C substituting for N in Ge3N4 [I-43d] (1 in 16) was studied in GGA-PBE, where its total magnetic moment per cell equals 1 Bohr magnetons and its maximum local spin moment equals 0.237 Bohr magnetons.